monoclinic HfO2 [P21/c], interstitial Mo, charge -1, spin 1/2, about C1 symmetry, nucleus: Hf with 7 O at 2.03 to 2.26 Å, 3.59 Å from the atom with the most spin
functional: HSE06
remark: hardly checked against measurements for such a metal; the isotropic part lacks core polarization
hafnium-177 hyperfine interaction tensor eigenvalue closest to zero: 5.59 MHz
¹⁷⁷Hf principal hyperfine coupling constant (middle by magnitude): 5.81 MHz
largest-magnitude principal value of the ¹⁷⁷Hf hyperfine tensor: 7.44 MHz